First-principles data

Within DFT (r2SCAN), a freestanding 1.07-nm-thick (100)-oriented thin film of copper in Fm3̄m (6 atomic layers) is found to have a relaxed interlayer spacing d_1,2 (layers numbered from the top) of 1.742 Å, a relaxed interlayer spacing d_2,3 (layers numbered from the top) of 1.808 Å and a relaxed interlayer spacing d_3,4 (layers numbered from the top) of 1.806 Å.